Computed values

When a C atom (bonded to 3 H and C; C-C 1.50 Å) of intact adsorbed acetone on bare Mo(110) surface (surface coverage 0.89 nm⁻²) is calculated with r²SCAN ΔSCF on r²SCAN+rVV10 geometries, the core-level C 1s binding energy (from the Fermi level, calibrated to one measured line) is 284.69 eV.
When a C atom (bonded to 3 C) of gaseous benzaldehyde (gas phase, single molecule) is calculated with r²SCAN ΔSCF on r²SCAN+rVV10 geometries, the core-level C 1s binding energy (from the vacuum level, calibrated to one measured line) is 290.78 eV, the core-level C 1s binding-energy shift (relative to C bonded to 4 H in gaseous CH4) is -0.06 eV, the initial-state part of the C 1s shift (relative to C bonded to 4 H in gaseous CH4) is 1.30 eV and the final-state (screening) part of the C 1s shift (relative to C bonded to 4 H in gaseous CH4) is -1.36 eV.
When a C atom (bonded to 3 H and O; one of 4 alike) of gaseous tetramethoxysilane (Si(OMe)4) (isolated molecule) is calculated with r²SCAN ΔSCF on r²SCAN+rVV10 geometries, the core-level C 1s binding energy (from the vacuum level, calibrated to one measured line) is 292.24 eV, the core-level C 1s binding-energy shift (relative to C bonded to 4 H in gaseous CH4) is 1.40 eV, the initial-state part of the C 1s shift (relative to C bonded to 4 H in gaseous CH4) is 1.79 eV and the final-state (screening) part of the C 1s shift (relative to C bonded to 4 H in gaseous CH4) is -0.39 eV.
We ran r²SCAN ΔSCF on r²SCAN+rVV10 geometries on a C atom (in C12H15HfO; bonded to 3 H and C; one of 2 alike) of the adsorbed product of the step O-Hf(MeCp)2(OMe)* + H2O + H2O → O-Hf(MeCp)2(OH)* + MeOH + H2O (earlier: Hf(MeCp)2Me(OMe) binds at O-H and loses Me as CH4) on α-cristobalite SiO2(101) surface with 4.9 single silanol groups per nm² (surface coverage 0.61 nm⁻²) (remark: its lab check passed, but had no case like this; the product may have lower forms) and found that its core-level C 1s binding energy (from the vacuum level of the adsorbate-free surface, calibrated to one measured line) is 290.70 eV.
When a C atom (in C3H5O2; bonded to 2 O and C) of reacted EtCOOH (split into C3H5O2 (on Zr) and H (on O)) on hydroxylated (-111) surface of monoclinic ZrO2 with 4.5 bridging OH groups per nm² (surface coverage 0.75 nm⁻²) is calculated with HSE06 ΔSCF on r²SCAN+rVV10 geometries (remark: its lab check passed, but had no case like this; other products may be lower; less sure, as electrons probably drifted into a level that the hole pulls down), the core-level C 1s binding energy (from the vacuum level of the adsorbate-free surface, calibrated to one measured line) is 293.40 eV.
We ran r²SCAN ΔSCF on r²SCAN+rVV10 geometries on a C atom (bonded to 3 H and N; one of 3 alike) of intact adsorbed NMe3 on Ru(0001) with one hcp-bound O atom per four top-layer Ru atoms (2×2 periodicity) (surface coverage 0.99 nm⁻²) (remark: its lab check passed, but had no case like this) and found that its core-level C 1s binding energy (from the Fermi level, calibrated to one measured line) is 285.31 eV.
When a C atom (in C2H5; bonded to 2 H and C, and to 3 W of the surface) of reacted ZnEt2 (split into C2H5Zn (on W) and C2H5 (on W)) on bare W(110) surface (surface coverage 0.88 nm⁻²) is calculated with r²SCAN ΔSCF on r²SCAN+rVV10 geometries (remark: its lab check passed, but had no case like this; other products may be lower), the core-level C 1s binding energy (from the Fermi level, calibrated to one measured line) is 284.81 eV.
We ran r²SCAN ΔSCF on r²SCAN+rVV10 geometries on a C atom (in C14H17Ru; bonded to C and Ru, and to 3 Ir of the surface) of reacted Ru(EtCp)2 (split into C14H17Ru (on Ir) and H (on Ir)) on bare Ir(111) surface (surface coverage 0.98 nm⁻²) (remark: its lab check passed, but had no case like this; other products may be lower) and found that its core-level C 1s binding energy (from the Fermi level, calibrated to one measured line) is 284.17 eV.
We ran PBEsol ΔSCF on r²SCAN+rVV10 geometries on a C atom (in C7H9Ru; bonded to 3 C and Ru) of the adsorbed product of the step O-H* + Ru(EtCp)(dmpd) → O-Ru(EtCp)* + Hdmpd (dmpd = 2,4-dimethylpentadienyl) on hydroxylated (-111) face of monoclinic-phase HfO2 bearing 2.3 terminal and 2.3 bridging OH groups per square nanometer (surface coverage 0.76 nm⁻²) (remark: its lab check passed, but had no case like this; the product may have lower forms) and found that its core-level C 1s binding energy (from the vacuum level of the adsorbate-free surface, calibrated to one measured line) is 290.26 eV.
When a C atom (bonded to 3 H and Al) of intact adsorbed AlMe3 on clean RuAl(110) slab (surface coverage 1.00 nm⁻²) is calculated with r²SCAN ΔSCF on r²SCAN+rVV10 geometries (remark: its lab check passed, but had no case like this), the core-level C 1s binding energy (from the Fermi level, calibrated to one measured line) is 283.16 eV.
We ran RPBE ΔSCF on r²SCAN+rVV10 geometries on a C atom (bonded to 3 H and Si; C-Si 1.87 Å; one of 3 alike) of intact adsorbed SiMe4 on bare Rh(111) surface (surface coverage 1.01 nm⁻²) (remark: its lab check passed, but had no case like this; the hole is probably overscreened in this small cell; a charge-transfer final state, so the main line may lie higher) and found that its core-level C 1s binding energy (from the Fermi level, calibrated to one measured line) is 284.50 eV.
We ran r²SCAN ΔSCF on r²SCAN+rVV10 geometries on a C atom (bonded to 2 H and 2 C) of intact adsorbed CpH on bare Cu(111) surface (surface coverage 1.14 nm⁻²) (remark: its lab check passed, but had no case like this) and found that its core-level C 1s binding energy (from the Fermi level, calibrated to one measured line) is 284.98 eV.